Q: What does MACE-MPA-0 (machine-learned potential) give for the V-W-Mo-Mn compound VWMoMn (space group P4/nmm, tetragonal)?
A: The energy relative to the F-43m order is 6.074 meV/atom.